DFT results

formula & system & functional & remark & nuclear quadrupole coupling constant (NQCC) of gallium-69 [MHz] \\
\hline
GaN (gallium(III) nitride) & P$_{\mathrm{N}}$-P$_{\mathrm{N}}$ pair, charge +1, spin 1/2, about Cs symmetry, nucleus: Ga with 2 N at 1.87 Å and 2 P at 2.23 Å, 2.23 Å from the atom with the most spin & PBEsol on HSE06 geometries & this charge is never the stable one; the sign means little, as η is near 1 & 31.1 \\